crystal, method, remark, ΔE‡ from the separately adsorbed reactants [eV]
the reaction Si3H8* + F* → SiH3SiH2SiH2* + HF* on Mo/Si-terminated tetragonal MoSi2(110), RPBE//rev-vdW-DF2, an adsorbate has partly split, 1.25